DFT results

## amorphous InGaZnO4, In atom (with a share of the trapped electrons; neighbours O at 2.19, 2.25 and 2.28 Å; nearest metal In at 2.80 Å; 1.86 Å from the defect) at an O vacancy (charge 0; the missing O was bonded to 2 In and 1 Ga; nearest metals In at 1.9 Å, In at 1.9 Å, Ga at 3.0 Å, In at 3.1 Å and Ga at 3.5 Å)
r²SCAN results
remark: not checked against measurements; a learned potential made the glass; with the core hole its sign may differ
ΔEB(In 1s, initial state) with respect to the pristine-film In average: 0.40 eV
initial-state chemical shift of the In 1s XPS binding energy from the same atom's defect-free value: 0.15 eV

## amorphous In-Ga-Zn oxide (In:Ga:Zn = 2:1:2), In atom (bonded to 5 O; 3.79 Å from the defect) at interstitial H (charge -1; as a hydroxyl; nearest metals In at 2.6 Å, In at 2.6 Å, Zn at 2.7 Å, Zn at 2.8 Å and Zn at 3.0 Å)
r²SCAN results
remark: not checked against measurements; a learned potential made the glass; it may ionize in a larger cell; metals trap two of the electrons, and in HSE06 such forms are almost never as stable as charge +1; includes a lasting rearrangement of the glass; without the cell's charged background, about 0.2 eV higher per unit of positive charge; with the core hole its sign may differ
ΔEB(In 1s, initial state) with respect to the pristine-film In average: 0.32 eV
initial-state chemical shift of the In 1s XPS binding energy from the same atom's defect-free value: 0.05 eV

## amorphous mixed oxide of indium, gallium and zinc in the atomic proportions 1:1:4, In atom (bonded to 6 O; 3.53 Å from the defect) at an O vacancy holding two H (charge +2; as one H on metal and a hydroxyl; the missing O was bonded to 1 In and 3 Zn; nearest metals Zn at 1.9 Å, Zn at 2.0 Å, Zn at 2.4 Å, In at 2.6 Å and Ga at 3.1 Å)
r²SCAN results
remark: not checked against measurements; a learned potential made the glass; without the cell's charged background, about 0.2 eV higher per unit of positive charge; with the core hole its sign may differ
ΔEB(In 1s, initial state) with respect to the pristine-film In average: -0.42 eV
initial-state chemical shift of the In 1s XPS binding energy from the same atom's defect-free value: 0.15 eV

## amorphous mixed oxide of indium, gallium and zinc in the atomic proportions 5:1:3, In atom (bonded to 5 O and 1 H; to 5 O without the defect; 1.89 Å from the defect) at an O vacancy holding two H (charge 0; as two H on metals; the missing O was bonded to 3 In and 1 Zn; nearest metals In at 2.0 Å, In at 2.5 Å, Zn at 2.5 Å, In at 2.7 Å and In at 2.8 Å)
r²SCAN results
remark: not checked against measurements; a learned potential made the glass; includes a lasting rearrangement of the glass; with the core hole its sign may differ
ΔEB(In 1s, initial state) with respect to the pristine-film In average: 0.50 eV
initial-state chemical shift of the In 1s XPS binding energy from the same atom's defect-free value: 0.81 eV

## amorphous mixed oxide of indium, gallium and zinc in the atomic proportions 3:1:2, In atom (bonded to 5 O; 3.97 Å from the defect) at an O vacancy holding two H (charge 0; as two H on metals; the missing O was bonded to 2 In, 1 Ga and 1 Zn; nearest metals In at 2.1 Å, In at 2.1 Å, Ga at 2.3 Å, Zn at 2.8 Å and Ga at 3.3 Å)
r²SCAN results
remark: not checked against measurements; a learned potential made the glass; includes a lasting rearrangement of the glass; with the core hole its sign may differ
ΔEB(In 1s, initial state) with respect to the pristine-film In average: -0.15 eV
initial-state chemical shift of the In 1s XPS binding energy from the same atom's defect-free value: -0.05 eV

## amorphous InGaO_x (In/Ga = 3/1), In atom (bonded to 6 O; 3.95 Å from the defect) at an O vacancy (charge +2; the missing O was bonded to 2 In and 1 Ga; nearest metals In at 2.1 Å, Ga at 2.4 Å, In at 2.8 Å, In at 3.1 Å and In at 3.5 Å)
r²SCAN results
remark: not checked against measurements; a learned potential made the glass; includes a lasting rearrangement of the glass; without the cell's charged background, about 0.2 eV higher per unit of positive charge; with the core hole its sign may differ
ΔEB(In 1s, initial state) with respect to the pristine-film In average: -0.12 eV
initial-state chemical shift of the In 1s XPS binding energy from the same atom's defect-free value: 0.05 eV

## amorphous In-Zn oxide (In:Zn = 1:1), In atom (bonded to 6 O; 3.95 Å from the defect) at an O vacancy (charge 0; the missing O was bonded to 1 In and 3 Zn; nearest metals In at 1.5 Å, Zn at 1.7 Å, Zn at 2.4 Å, Zn at 2.4 Å and In at 3.4 Å)
r²SCAN results
remark: not checked against measurements; a learned potential made the glass; with the core hole its sign may differ
ΔEB(In 1s, initial state) with respect to the pristine-film In average: 0.09 eV
initial-state chemical shift of the In 1s XPS binding energy from the same atom's defect-free value: 0.00 eV

## amorphous InZnO_x (In/Zn = 5/1), In atom (bonded to 6 O and 1 H; to 6 O without the defect; 2.02 Å from the defect) at interstitial H (charge -1; as H on metal; nearest metals In at 1.9 Å, In at 2.0 Å, In at 2.2 Å, In at 3.2 Å and Zn at 3.3 Å)
r²SCAN results
remark: not checked against measurements; a learned potential made the glass; usually not the lowest form at this charge; without the cell's charged background, about 0.2 eV higher per unit of positive charge; with the core hole its sign may differ
ΔEB(In 1s, initial state) with respect to the pristine-film In average: 0.13 eV
initial-state chemical shift of the In 1s XPS binding energy from the same atom's defect-free value: -0.15 eV